Computed values

Compound & Symmetry & Theory & Energy of formation [eV per atom] \\
\hline
C1 Cl3 F3 Ge1 & #12 & PET-MAD-S 1.6+D3(BJ) (machine-learned potential) & -1.40 \\
Li2SiTeO6 & R3 & mBEEF & -2.14 \\